DFT results

4H-SiC, substitutional scandium impurity at the carbon site, 4H polytype, hexagonal (h) C site, charge +1, Sc relaxed off the site, like an interstitial beside a vacancy, no free-carrier scattering, 1e20 defects/cm³, averaged over directions; PBEsol (partly with r²SCAN force constants) + T-matrix and Boltzmann transport (remark: the same calculation in r2SCAN missed its lab check on dopants that give free carriers; the defect's scattering is probably a little low; from a small supercell, whose images affect the defect strongly); κ_L (300 K, boundary MFP 20 nm): 19.9 W/mK; κ_L (300 K, boundary MFP 100 nm): 37.6 W/mK; κ_L (300 K, boundary MFP 1000 nm): 71.2 W/mK